Simulation summary

With DFT (r2SCAN), we obtain for the recoil ejection of HfCl from the surface of monoclinic HfO2(-111), initially bare, with O replaced by 2 Cl at 1.5 per nm² (kick away from the surface along its normal, on HfCl as a whole incl. bridging ligands, 6 Hf-O, 1 Hf-Cl and 1 Cl-Hf anchoring bonds, Hf 2.49 Å below the topmost atom, 1.31 nm² cell, 0 K) a mean Hf–O anchoring bond length, pre-kick of 2.13 angstrom, a Hf–Cl internuclear separation for the bond holding it to the surface before the recoil is applied of 3.41 angstrom, a Cl–Hf internuclear separation for the bond holding it to the surface before the recoil is applied of 2.54 angstrom, a length of the group's internal Hf-Cl bond before the kick of 2.63 angstrom, a net Bader charge on the group before the kick of 1.92 e and a q_Bader of the kicked Hf (before the kick) of 2.60 e.